We ran DFT-r2SCAN on a Ga atom (bonded to 4 O at 1.78 to 1.89 Å) in amorphous GaZnO_x (Ga/Zn = 5/1) (quenched, defect-free, sample ID 6) (remark: such values missed their lab check; a learned potential made the glass) and found that its C_Q(⁷¹Ga) is -16.8 MHz and its quadrupolar asymmetry parameter η_Q is 0.43.

We ran DFT-r2SCAN on a Ga atom (bonded to 5 O at 1.87 to 2.13 Å) in amorphous In-Ga oxide (In:Ga = 1:5) (defect-free, quenched sample 5) (remark: such values missed their lab check; a learned potential made the glass) and found that its C_Q(⁷¹Ga) is -11.8 MHz and its quadrupolar asymmetry parameter η_Q is 0.76.

When a Ga atom (bonded to 4 O; 3.92 Å from the defect) at an O vacancy (charge 0; the missing O was bonded to 2 Ga and 1 Zn; nearest metals Ga at 1.5 Å, Ga at 1.6 Å, Zn at 2.4 Å, Zn at 3.1 Å and Ga at 3.2 Å) in amorphous GaZnO_x (Ga/Zn = 2/1) is calculated with LAK on r2SCAN geometries (remark: such values missed their lab check; a learned potential made the glass), the C_Q(⁷¹Ga) is -14.3 MHz.

When a Ga atom (bonded to 4 O; 3.09 Å from the defect) at an O vacancy (charge +2; the missing O was bonded to 1 Ga and 3 Zn; nearest metals Zn at 2.0 Å, Zn at 2.4 Å, Zn at 2.6 Å, Ga at 2.6 Å and Zn at 3.0 Å) in amorphous GaZnO_x (Ga/Zn = 1/5) is calculated with DFT-r2SCAN (remark: such values missed their lab check; a learned potential made the glass), the C_Q(⁷¹Ga) is -8.6 MHz and the quadrupolar asymmetry parameter η_Q is 0.72.

We ran HSE06 on r2SCAN geometries on a Ga atom (bonded to 4 O; 3.54 Å from the defect) at an O vacancy holding one H (charge -1; as H on metal; the missing O was bonded to 3 Ga; nearest metals Ga at 1.7 Å, Ga at 1.7 Å, Ga at 1.7 Å, Ga at 3.5 Å and Ga at 3.7 Å) in a-In–Ga–Zn–O with cation ratio In:Ga:Zn = 1:4:1 (remark: such values missed their lab check; a learned potential made the glass; metals trap two of the electrons, and in HSE06 such forms are almost never as stable as charge +1) and found that its C_Q(⁷¹Ga) is -21.9 MHz.

When a Ga atom (bonded to 5 O; to 4 O without the defect; 2.56 Å from the defect) at interstitial H (charge -1; as a hydroxyl; nearest metals Ga at 2.5 Å, Ga at 2.6 Å, In at 2.6 Å, Ga at 2.8 Å and In at 2.8 Å) in amorphous InGaO_x (In/Ga = 1/2) is calculated with DFT-r2SCAN (remark: such values missed their lab check; a learned potential made the glass; metals trap two of the electrons, and in HSE06 such forms are almost never as stable as charge +1; includes a lasting rearrangement of the glass), the C_Q(⁷¹Ga) is -24.1 MHz and the quadrupolar asymmetry parameter η_Q is 0.21.

We ran DFT-r2SCAN on a Ga atom (bonded to 4 O; 3.17 Å from the defect) at an O vacancy holding one H (charge +1; as H on metal; the missing O was bonded to 1 Ga and 3 Zn; nearest metals Ga at 1.9 Å, Zn at 2.1 Å, Zn at 2.7 Å, Ga at 2.8 Å and Zn at 3.1 Å) in amorphous Ga-Zn oxide (Ga:Zn = 1:1) (remark: such values missed their lab check; a learned potential made the glass; the sign means little, as η is near 1) and found that its C_Q(⁷¹Ga) is 14.1 MHz and its quadrupolar asymmetry parameter η_Q is 0.98.

When a Ga atom (bonded to 6 O; 3.75 Å from the defect) at an O vacancy holding one H (charge -1; as H on metal; the missing O was bonded to 3 Ga; nearest metals Ga at 1.7 Å, Ga at 1.9 Å, Ga at 2.1 Å, Ga at 3.1 Å and Ga at 3.3 Å) in Ga2O3 in the amorphous phase is calculated with HSE06 on r2SCAN geometries (remark: such values missed their lab check; a learned potential made the glass; metals trap two of the electrons; includes a lasting rearrangement of the glass; the sign means little, as η is near 1), the C_Q(⁷¹Ga) is 6.9 MHz.

We ran HSE06 on r2SCAN geometries on a Ga atom (bonded to 4 O; 2.87 Å from the defect) at interstitial H (charge -1; as H on metal; nearest metals In at 1.9 Å, In at 2.2 Å, Ga at 2.9 Å, Zn at 2.9 Å and In at 3.1 Å) in a-In–Ga–Zn–O with cation ratio In:Ga:Zn = 10:1:1 (remark: such values missed their lab check; a learned potential made the glass; usually not the lowest form at this charge) and found that its C_Q(⁷¹Ga) is -18.0 MHz.

When a Ga atom (bonded to 4 O; 3.45 Å from the defect) at interstitial H (charge -1; as a hydroxyl; nearest metals Ga at 2.4 Å, Ga at 2.5 Å, In at 2.6 Å, Ga at 2.7 Å and In at 2.9 Å) in a-In–Ga–Zn–O with cation ratio In:Ga:Zn = 2:3:1 is calculated with DFT-r2SCAN (remark: such values missed their lab check; a learned potential made the glass; it may ionize in a larger cell; metals trap two of the electrons, and in HSE06 such forms are almost never as stable as charge +1), the C_Q(⁷¹Ga) is -10.2 MHz and the quadrupolar asymmetry parameter η_Q is 0.45.

We ran HSE06 on r2SCAN geometries on a Ga atom (bonded to 4 O; 3.41 Å from the defect) at an O vacancy holding two H (charge 0; as two H on metals; the missing O was bonded to 3 In and 1 Zn; nearest metals Zn at 2.3 Å, In at 2.3 Å, In at 2.4 Å, In at 2.5 Å and In at 3.0 Å) in a-In–Ga–Zn–O with cation ratio In:Ga:Zn = 1:3:6 (remark: such values missed their lab check; a learned potential made the glass) and found that its C_Q(⁷¹Ga) is -20.1 MHz.